Calculated properties

When a (110) slab of WCo2Al (P4/mmm, tetragonal) (7.6 Å film) is calculated with WC, the N(E) within ~0.2 eV of EF is 0.946 states/eV per atom.
We ran HISS on In6GaNAs6 (P1, triclinic) and found that its calculated E_LUMO − E_HOMO is 0.025 eV.